Computed values

When MoSi2-type Cr2Al is calculated with r2SCAN meta-GGA, the a is 2.920 angstrom, the lattice constant c is 8.642 angstrom, the ρ is 5.903 g/cm3 and the average nearest-neighbor distance is 2.436 angstrom. Measurements on it find a = 3, c = 8.63 Å (C11) and a density of 5.633 g/cm³ (X-ray).